- PtRh5Te8 [F-43m]: r²SCAN bulk modulus K 103 GPa
- MnFe3Ir12 [P4/mmm]: r²SCAN bulk modulus K 301 GPa
- Sc4TaN5 [Immm]: r²SCAN bulk modulus K 242 GPa
- PdAg2Zn3 [P4/mmm]: r²SCAN bulk modulus K 118 GPa